NiCoSnS4 in P21 was studied in r²SCAN+rVV10, where its magnetic moment equals 0.14 μB/atom. Within r²SCAN+U, MoSbO4 in I41md is found to have a mass per unit volume of 6.50 g/cm³. Within r²SCAN+rVV10, ZnInGaS4 in I-4 is found to have a V/N of 22.0 A^3/atom. AlPO4 in P1 was studied in DFT (r2SCAN), where its G equals 34 GPa and its Young's modulus equals 79 GPa. In the lab, AlPO4 (berlinite, P3121) shows a shear modulus of 33 GPa (298 K, isotropic average, constant electric field).